When the gas-phase reaction Mo(acac)3 + NH3 → Mo(NH2)(acac)2 + Hacac (acac: acetylacetonato) is calculated with transition-state theory on r2SCAN-D4//PBE0-D3(BJ) (remark: not checked against measurements; the saddle lies below the separated products; the barrier from the reactants' complex may be much higher), the log10 of the rate per molecule in s⁻¹ at a co-reactant partial pressure of 100 Pa and 200 °C is -12.2, the log10 of the rate per molecule in s⁻¹ at a co-reactant partial pressure of 100 Pa and 300 °C is -9.6 and the log10 of the rate per molecule in s⁻¹ at a co-reactant partial pressure of 100 Pa and 400 °C is -7.7.
Measurements on Hf5Si3 (P63/mcm) find a formation enthalpy of -133.5 kcal/mol, or -0.7236 eV/atom (298 K). When Hf5Si3 (P6_3/mcm, No. 193) is calculated with RPBE//rev-vdW-DF2, the formation energy is -0.72 eV/atom.
When a-Ga-Zn-O (Ga:Zn = 5:1) containing an H_i defect (174-atom sample no. 5) is calculated with DFT-r2SCAN (remark: a learned potential made the glass; the activation energy is too high, to judge by measurements), the macroscopic migration barrier, highest saddle on the easiest long-range path minus deepest-site energy, q = +1 is 1.17 eV.
We ran PBEsol on r2SCAN+rVV10 geometries on a shorted MIM capacitor with a wurtzite AlN(0001) dielectric and Ir(001) electrodes (8 cation planes thick, fcc Ir strained to fit the film, abrupt single-domain model) (remark: the same calculation in r2SCAN+rVV10 missed its lab check; includes any change in the interface's bonding) and found that its change in electron barrier height on polarisation reversal (pointing away from the electrode minus towards it) is -0.51 eV.
We ran HSE06 on r2SCAN geometries on a metal with a share of the trapped electrons at interstitial H (charge -1; with two electrons trapped on metals) in amorphous InGaZnO4 (cooled at 270 K/ps) (remark: such values missed their lab check, which had only other elements; a learned potential made the glass; some sites may ionize in a larger cell; some sites aren't minima in HSE06; some sites include a lasting rearrangement of the glass; most sites are probably less stable than at charge +1) and found that its mean magnitude of the ¹¹⁵In quadrupolar coupling constant C_Q over 35 sites where that atom is In is 321 MHz, its magnitude of the ¹¹⁵In NQCC C_Q, lowest of 35 In-occupied sites is 114 MHz, its maximum magnitude of the ¹¹⁵In quadrupolar coupling constant C_Q over 35 In sites is 572 MHz, its site-to-site variation in the absolute ¹¹⁵In quadrupole coupling constant C_Q (1σ, 35 indium sites) is 89 MHz, its average absolute ¹¹⁵In quadrupole coupling constant C_Q for the 15 sites where In is bonded to 3 O is 360 MHz and its average absolute ¹¹⁵In quadrupole coupling constant C_Q for the 15 sites where In is bonded to 4 O is 295 MHz.
We ran rev-vdW-DF2 with HSE06 band edges on the nitrogen interstitial (N_i) in α-Ga2O3 (with the pure elements as reservoirs) (remark: a lower state may be missing; an unsure finite-size correction; not checked against measurements) and found that its formation energy with the Fermi level at midgap is 5.64 eV and its equilibrium charge state for a mid-gap Fermi level is 3 e.
We ran DFT-HSE06 on AlAu2Zr3 (Fd-3m, No. 227) (r2SCAN structure) and found that its resistivity–mean free path product, constant-λ approximation is 32.6 ×10⁻¹⁶ Ω m².
We ran r2SCAN + a Boltzmann size-effect model on Pt8Ti (I4/mmm, No. 139) ((111) top surface, current along [10-1], single crystal with fully diffuse surfaces) (remark: not checked against measurements; its bulk resistivity comes from a calculation that missed its lab check) and found that its ρ_film (5 nm, 295 K) is 21.4 μΩ-cm, its ρ_film (10 nm, 295 K) is 17.0 μΩ-cm and its ρ_film (20 nm, 295 K) is 14.6 μΩ-cm.